First-principles data

Q: What does PBEsol give for the N vacancy in wurtzite GaN (defect charge of +1) (remark: a lower structure may have been missed; this charge state may not be the stable one)?
A: The distance from the vacant site to Ga (the 3 nearest Ga) is 1.96 Å and the distance from the vacant site to Ga (the 4th nearest Ga) is 1.99 Å.